Computed values

Calculations on IrPdSr in Imma, No. 74 (on the lattice of SrIrNi) with AM05 yield a DOS within ~0.2 eV of E<sub>F</sub> of 0.582 states/eV per atom.
Calculations on VTe3 in Cmcm (at 1 GPa) with MS-B86bl yield a DOS within ~0.2 eV of E<sub>F</sub> of 0.473 states/eV per atom.
Calculations on LuNiPb in P6<sub>3</sub>mc, No. 186 with LDA yield a DOS within ~0.2 eV of E<sub>F</sub> of 0.775 states/eV per atom.
With vdW-DF2, we obtain for La<sub>3</sub>Li<sub>2</sub>Sn<sub>2</sub> in Immm, No. 71 (+2.4% biaxial strain in the (001) plane, other dimensions held) a DOS within ~0.2 eV of E<sub>F</sub> of 1.013 states/eV per atom.
Calculations on La2Ni4AuSi3 in P-4m2 with rSCAN yield a DOS within ~0.2 eV of E<sub>F</sub> of 0.651 states/eV per atom.
With rSCAN, we obtain for BiMn<sub>2</sub>Sb in R-3m, No. 166 (on the lattice of Sc2SbBi) a DOS within ~0.2 eV of E<sub>F</sub> of 0.312 states/eV per atom, an average Fermi velocity of 8.412 10⁵ m/s, a spin polarisation near the Fermi level of 64.05 % and a largest atomic spin magnetic moment of 4.223 μB.
Calculations on AsAuSr in P-6m2, No. 187 (+2.4% biaxial strain in the (0001) plane, other dimensions held) with TM yield a DOS within ~0.2 eV of E<sub>F</sub> of 0.207 states/eV per atom, an average Fermi velocity of 3.737 10⁵ m/s, an energy difference ΔE with respect to the unstrained lattice of 16.69 meV per atom and an average in-plane normal stress (+ tensile, − compressive) of 4.351 GPa.
Calculations on Ge<sub>3</sub>S<sub>2</sub>Te<sub>4</sub> in P3m1, No. 156 with vdW-DF3-opt2 yield a DOS within ~0.2 eV of E<sub>F</sub> of 0.712 states/eV per atom.
With rev-vdW-DF2, we obtain for TiSTe in Aem2 a DOS within ~0.2 eV of E<sub>F</sub> of 0.516 states/eV per atom.
With PBEsol, we obtain for Y3Ni2AuAl3 in P-62m a DOS within ~0.2 eV of E<sub>F</sub> of 0.722 states/eV per atom.
With SG4, we obtain for CoHf<sub>2</sub> in I4/mcm, No. 140 a DOS within ~0.2 eV of E<sub>F</sub> of 1.051 states/eV per atom.
With optB88-vdW, we obtain for Ti in P6/mmm, No. 191 (+0.5% uniaxial strain along [0001]) (remark: doubtful: the average over energy may be far from the value at the Fermi level itself, and can even change the other way) a DOS within ~0.2 eV of E<sub>F</sub> of 1.072 states/eV per atom.
With WC, we obtain for Mo<sub>4</sub>NiW in P3m1, No. 156 a DOS within ~0.2 eV of E<sub>F</sub> of 1.019 states/eV per atom.
With PBEsol, we obtain for MAX-phase GaNTi<sub>2</sub> (-0.8% uniaxial strain along [1-100]) a DOS within ~0.2 eV of E<sub>F</sub> of 0.404 states/eV per atom, an energy difference ΔE with respect to the unstrained lattice of 0.692 meV per atom and a uniaxial stress σ (positive in tension) of -2.276 GPa.
With LDA, we obtain for BiSc<sub>3</sub>Se<sub>2</sub> in Immm, No. 71 a DOS within ~0.2 eV of E<sub>F</sub> of 0.579 states/eV per atom.
With rSCAN, we obtain for Ge<sub>2</sub>Pb<sub>3</sub>Sn<sub>5</sub> in R3m, No. 160 (remark: doubtful) a DOS within ~0.2 eV of E<sub>F</sub> of 0.218 states/eV per atom.
Calculations on tetragonal BCr<sub>2</sub> with LDA yield a DOS within ~0.2 eV of E<sub>F</sub> of 0.904 states/eV per atom.
With r2SCAN, we obtain for KPdF6 in R-3m (-1.2% uniaxial strain along [1-100]) a DOS within ~0.2 eV of E<sub>F</sub> of 1.072 states/eV per atom, an energy difference ΔE with respect to the unstrained lattice of 0.416 meV per atom and a uniaxial stress σ (positive in tension) of -0.545 GPa.
Calculations on ScTiFe2 in P4/mmm with optB86b-vdW yield a DOS within ~0.2 eV of E<sub>F</sub> of 0.937 states/eV per atom, an average Fermi velocity of 2.960 10⁵ m/s, a spin polarisation near the Fermi level of -16.57 % and a largest atomic spin magnetic moment of 0.127 μB.
With MGGAC, we obtain for α-O<sub>4</sub>Sr<sub>2</sub>V in I4/mmm, No. 139 a DOS within ~0.2 eV of E<sub>F</sub> of 0.280 states/eV per atom, a spin polarisation near the Fermi level of 99.42 % and a largest atomic spin magnetic moment of 1.010 μB.
With r2SCAN, we obtain for BiIn in P4/nmm, No. 129 (-1% uniaxial strain along [110]) (remark: doubtful: the k-mesh, or the interpolation on it, may be too coarse) a DOS within ~0.2 eV of E<sub>F</sub> of 0.230 states/eV per atom and an average Fermi velocity of 6.096 10⁵ m/s.
Calculations on Al<sub>2</sub>CoCu in P4/mmm, No. 123 (on the lattice of RuCuAl2) with LDA yield a DOS within ~0.2 eV of E<sub>F</sub> of 0.491 states/eV per atom, an average Fermi velocity of 4.801 10⁵ m/s, a spin polarisation near the Fermi level of -18.31 % and a largest atomic spin magnetic moment of 0.447 μB.
With LDA, we obtain for CCr<sub>2</sub>Sc<sub>2</sub>Si<sub>2</sub> in C2/m, No. 12 a DOS within ~0.2 eV of E<sub>F</sub> of 0.400 states/eV per atom.
With HSE06, we obtain for As<sub>2</sub>BaNb in R-3m, No. 166 (on the lattice of BaNbP2) a DOS within ~0.2 eV of E<sub>F</sub> of 0.504 states/eV per atom and an average Fermi velocity of 4.555 10⁵ m/s.
Calculations on Mo<sub>4</sub>Nb<sub>2</sub>W in Fmm2, No. 42 (at 2 GPa) with PBEsol yield a DOS within ~0.2 eV of E<sub>F</sub> of 0.543 states/eV per atom.
With vdW-DF, we obtain for CuGe<sub>2</sub>MnSr in I-4m2, No. 119 a DOS within ~0.2 eV of E<sub>F</sub> of 0.497 states/eV per atom, a spin polarisation near the Fermi level of -5.45 % and a largest atomic spin magnetic moment of 3.254 μB.
Calculations on PtPu in Pm-3m, No. 221 with HSE06 yield a DOS within ~0.2 eV of E<sub>F</sub> of 0.965 states/eV per atom, a spin polarisation near the Fermi level of 72.55 % and a largest atomic spin magnetic moment of 5.136 μB.
With PBEsol, we obtain for NiPdRh<sub>4</sub> in Amm2, No. 38 a DOS within ~0.2 eV of E<sub>F</sub> of 1.864 states/eV per atom, a spin polarisation near the Fermi level of -3.49 % and a largest atomic spin magnetic moment of 0.282 μB.
With r2SCAN, we obtain for Ag<sub>4</sub>CaMg<sub>2</sub>Sr in Pmm2, No. 25 (+2.4% biaxial strain in the (010) plane, other dimensions held) a DOS within ~0.2 eV of E<sub>F</sub> of 0.451 states/eV per atom, an energy difference ΔE with respect to the unstrained lattice of 6.972 meV per atom and an average in-plane normal stress (+ tensile, − compressive) of 1.876 GPa.
With OFR2, we obtain for Pd<sub>3</sub>Si<sub>4</sub> in R-3m, No. 166 a DOS within ~0.2 eV of E<sub>F</sub> of 0.322 states/eV per atom.
With PBEsol, we obtain for AsBiZr<sub>2</sub> in R-3m, No. 166 a DOS within ~0.2 eV of E<sub>F</sub> of 0.440 states/eV per atom, an average Fermi velocity of 3.755 10⁵ m/s, a Voigt–Reuss–Hill shear modulus of 52.22 GPa, a polycrystalline Young's modulus (Hill) of 134.2 GPa, a C<sub>11</sub> of 164.5 GPa and a C<sub>12</sub> of 57.88 GPa.
With LDA, we obtain for HgPbS<sub>4</sub>Sn<sub>2</sub> in P2/m, No. 10 a DOS within ~0.2 eV of E<sub>F</sub> of 0.211 states/eV per atom.